a-Si3N4 surface at coverages of 4.3 nm⁻² for NH2 and 4.3 nm⁻² for NH, etch step (*N)3SiF + HF(g) + H2O(g) → (*N)2SiF2 + *NH + H2O(g) (HF breaking the Si-N back bond, with H2O as the proton's relay), at the Si that starts bonded to F at 1.61, N at 1.74, N at 1.74 and N at 1.75 Å, whose 1.74 Å bond breaks, 1.16 nm² cell | r²SCAN+rVV10 (remark: its edge-sharing tetrahedra may be unusually reactive; one patch of a glass that a learned potential made; one site of one small amorphous model; the surface is metastable, as it has a lower form) | length of the new silicon–fluorine bond in the reaction product 1.59 angstrom | length of the new nitrogen–hydrogen bond in the reaction product 1.02 angstrom